Simulation summary

* Cr2RhN(11-20) (space group R3m, no. 160), 8.0-Å-thick slab: r2SCAN mean nearest-neighbor separation 2.032 Å, slab thickness between the outermost nuclei 7.271 Å, min. internuclear distance 1.819 Å
* Y7FeI12 (space group R-3, no. 148), Zr on the Y site (6-fold site), 1 of 14 replaced: r2SCAN lattice parameter along the a axis 15.60 Å, lattice parameter c 10.64 Å, mean distance between the dopant and its 6 nearest neighbours 2.999 Å, change in average atomic volume -1.356 %
* ε-indium monoselenide, Sr on the In site (site 2 of 2), 1 of 16 replaced: r2SCAN+rVV10 ΔE_sub -0.47 eV
* ScCuB (space group Cmcm, no. 63), neutral Sc-site vacancy, 30-atom cell, μi = μi(pure element): PBEsol defect formation energy 4.42 eV
* Nb4FeP (space group P4/mcc, no. 124), Ta on the Nb site, 1 of 16 replaced: r2SCAN lattice parameter along the a axis 6.082 Å, lattice parameter c 5.099 Å, mean distance between the dopant and its 15 nearest neighbours 2.994 Å, change in average atomic volume -0.032 %
* Pd6AlSn2(10-10) (space group P-62m, no. 189), 18.2-Å-thick slab: SevenNet-0 (machine-learned potential) specific surface energy 1.03 J/m^2
* Mn2FeCo (space group I4/mmm, no. 139), Zn on the Mn site, 1 of 16 replaced: PBEsol (remark: doubtful) mean density of states in a window of roughly ±0.4 eV centred on EF 1.004 states/eV per atom, spin polarisation near the Fermi level -11.82 %, total spin magnetic moment of the cell 9.667 μ_B, highest spin moment of any atom 2.107 μ_B
* IrRh4In5(110) (space group P4/mmm, no. 123), 8.8-Å-thick slab: r2SCAN mean nearest-neighbor separation 2.729 Å, slab thickness between the outermost nuclei 7.117 Å, min. internuclear distance 2.667 Å
* Hf3Si (space group I4/mmm, no. 139): r2SCAN mean density of states in a window of roughly ±0.2 eV centred on EF 0.593 states/eV per atom, ⟨vF⟩ 4.044 10⁵ m/s
* SrPdMnGe2(100) (space group I-4m2, no. 119), 8.5-Å-thick slab: rev-vdW-DF2 net magnetization 0.63 μ_B/atom
* VSn2 (space group I4/mcm), (101) surface, 6.2 Å film: r2SCAN mean density of states in a window of roughly ±0.2 eV centred on EF 0.423 states/eV per atom, spin polarisation near the Fermi level 60.79 %, highest spin moment of any atom 1.683 μ_B
* ScMnPt2(100) (space group I4/mmm, no. 139), 6.1-Å-thick slab: PBEsol net magnetization 1.04 μ_B/atom
* Cd3Pb5Sn2Se4Te6 (space group C2, no. 5): HSE06 theoretical Eg 0.51 eV
* Pt2NiCuAl6(11-20) (space group P3m1, no. 156), 8.3-Å-thick slab: PBEsol mean density of states in a window of roughly ±0.2 eV centred on EF 0.351 states/eV per atom
* palmierite-type Ba3Nb2O8, Br on the O site (2-fold site), 1 of 16 replaced: r2SCAN lattice parameter along the a axis 6.109 Å, lattice parameter c 21.99 Å, mean distance between the dopant and the closest atom 2.478 Å, change in average atomic volume 4.545 %
* IrGe4 (space group P3121), Mn substituting for Ge (site 1 of 3), 1 in 24: LDA mean density of states in a window of roughly ±0.4 eV centred on EF 0.291 states/eV per atom, spin polarisation near the Fermi level 2.34 %, total spin magnetic moment of the cell 3.679 μ_B, highest spin moment of any atom 3.683 μ_B
* BaCaC2O6 (space group P21/m, no. 11), B on the C site (site 2 of 2), 1 of 8 replaced: DD-r2SCANH (remark: doubtful) theoretical largest gap near EF 4.688 eV
* CuHf2Bi3 (space group P-4m2), Zn substituting for Cu, 1 in 4: r2SCAN+SOC (remark: doubtful: it includes the strain energy of another functional's geometry) ΔE_sub -0.43 eV
* Fe2Ga8AlIn (space group I4/m, no. 87): PBEsol mean density of states in a window of roughly ±0.4 eV centred on EF 0.588 states/eV per atom, spin polarisation near the Fermi level -26.17 %, highest spin moment of any atom 0.929 μ_B
* TaV2N(001) (space group C2/m, no. 12), 11.3-Å-thick slab: PBEsol net magnetization 0.18 μ_B/atom
* C15 TaCo2 (space group Fd-3m, no. 227), Ti on the Co site, with 6.25% titanium: r2SCAN mean density of states in a window of roughly ±0.4 eV centred on EF 1.026 states/eV per atom, spin polarisation near the Fermi level 0.25 %, total spin magnetic moment of the cell 23.27 μ_B, highest spin moment of any atom 1.516 μ_B
* Pt5Se7Te3 (space group P1): rev-vdW-DF2 mean density of states in a window of roughly ±0.4 eV centred on EF 0.307 states/eV per atom
* germanium (Ge) (space group P43212, no. 96): HISS theoretical largest gap near EF 1.309 eV, theoretical energy gap between occupied and unoccupied states 1.309 eV
* MgCd4HgTe6 (space group Cm, no. 8), neutral Cd-site vacancy (site 3 of 4), 36-atom supercell: r2SCAN mean radial displacement of the defect's first coordination shell (positive outward) -0.212 Å, max. displacement of host atoms 0.234 Å